Simulation summary

According to r2SCAN+rVV10, monoclinic nickel diselenide (NiSe₂) (P2/m, monoclinic) has a theoretical density of 6.69 g/cm^3, a ΔE vs. competing phases of 28 meV/atom, an E_coh per atom of 3.76 eV per atom and a density of states at the Fermi level of 0.42 per eV per atom. Experimentally, NiSe2 (Pa-3) has a density of 6.7948 g/cm³ (300 K).

At the r2SCAN+rVV10 level, Na2BiTaO6 (R3) shows a theoretical density of 7.20 g/cm^3, a ΔE vs. competing phases of 37 meV/atom and an E_coh per atom of 5.12 eV per atom.

According to BEEF-vdW, trigonal Cs₃BiV₂O₈ (P3̄m1, trigonal) has a theoretical density of 4.76 g/cm^3.

At the DFT (LDA) level, rhombohedral ScIr₄In₄ (R3̄m, rhombohedral) shows a theoretical density of 13.42 g/cm^3 and a density of states at the Fermi level of 0.37 per eV per atom.

At the r2SCAN+rVV10 level, CuThNTe (P4/nmm) shows a theoretical density of 9.09 g/cm^3, a ΔE vs. competing phases of 10 meV/atom and an E_coh per atom of 5.78 eV per atom.

According to r2SCAN+rVV10, rhombohedral MDH (Mg(OH)₂) (R3̄m, rhombohedral) has a theoretical density of 2.36 g/cm^3, a ΔE vs. competing phases of 15 meV/atom and an E_coh per atom of 4.33 eV per atom. When Mg(OH)2 (P-3m1) is measured, the cohesive energy is 2005.9 kJ/mol (298.15 K, atomisation enthalpy at 298 K). When Mg(OH)2 (brucite, P-3m1) is measured, the density is 2.37 g/cm³ (298 K).

According to DFT (r2SCAN), Ru2Rh5Sn (P4/mmm) has a theoretical density of 12.08 g/cm^3, a ΔE vs. competing phases of 25 meV/atom, an E_coh per atom of 5.51 eV per atom and a density of states at the Fermi level of 0.77 per eV per atom.

According to r2SCAN+rVV10, trigonal NaAlS₂ (P3m1, trigonal) has a theoretical density of 2.24 g/cm^3 and an E_coh per atom of 3.91 eV per atom.